We ran PBEsol+DMFT on palladium chloride (PdCl₄) in No. 109 and found that its highest long-lived on-site d-electron moment in the paramagnetic (PM) phase is 0.000 Bohr magnetons and its largest instantaneous d-shell moment m_inst is 1.063 Bohr magnetons.